First-principles data

formula; space group; system; functional; remark; result; experiment
SrO2; Cmcm; -1% isotropic strain within the (001) plane; r2SCAN; -; "lowest zone-center optical phonon frequency (negative if imaginary) 93.74 cm-1; mean clamped-ion dielectric constant 2.687; mean long-wavelength refractive index 1.639"; -
Cd3Pb2SSe4; Imm2; -; PBEsol; -; "polycrystalline shear wave velocity 1.421 km s⁻¹; Debye characteristic temperature from elastic data 159.1 K"; -
Ta3S2; I4/mmm; -; r²SCAN+rVV10+SOC; -; density of states within about 0.4 eV of the Fermi energy 0.504 states/eV per atom; -
Cs2SrS2O8; R-3m; -; LDA; -; average volume per atom 15 Å3/atom; -
SnFBr; C2/m; at 2 GPa; DD-PBE0; -; theoretical direct gap Eg,dir 3.105 eV; -
SnRbSb; P3m1; -; PBEsol+D3; -; formation energy -0.3 eV/atom; -
half-Heusler HfIrAs; F-43m; -; r²SCAN+D3(BJ); -; average volume per atom 19 Å3/atom; -
HfIrAu2; P4/mmm; -; r2SCAN; -; average volume per atom 17 Å3/atom; -
AgMgSeSO6; Cm; -; rMS-RPBEl; -; density of states within about 0.4 eV of the Fermi energy 0.236 states/eV per atom; -
HgMg3Te4; Cmmm; -; PBEsol; -; average volume per atom 26 Å3/atom; -
Y2SeH4; R-3m; in the unit cell of Y2SH4; r2SCAN; -; "mean nearest-neighbor separation 2.259 Å; average Se-site bond length (14 nearest neighbors) 2.938 Å"; -
Ti2SbS; R3m; -; PBEsol; without LO-TO splitting; ω_max(Γ) 398 cm-1; -
Au2Al2SeS3; P1; -; r2SCAN; -; mean bond length at the Se site for 4-fold coordination 2.504 Å; -
Zn3Pd2; P-3m1; -; HSE03; -; density of states within about 0.2 eV of the Fermi energy 0.301 states/eV per atom; -
hexagonal BN; -; initial symmetry P63/mmc; PBEsol on HSE06 bands with spin–orbit coupling; -; "spherically averaged electron mobility μn (300 K) 52.24 cm²/(V s); μn (⊥ c, T = 300 K) 74.40 cm²/(V s); electron mobility μe in the c direction at 300 K 7.912 cm²/(V s); directionally averaged hole mobility at 300 K 83.57 cm²/(V s); hole mobility within the (001) plane at 300 K 113.7 cm²/(V s); c-axis μp at 300 K 23.40 cm²/(V s)"; electron mobility = 50 cm²/(V s) (hexagonal), hole mobility = 20 cm²/(V s) (hexagonal (h-BN))
Ga2Ag2S3Se; C2; -; r2SCAN; -; formation energy -0.6 eV/atom; -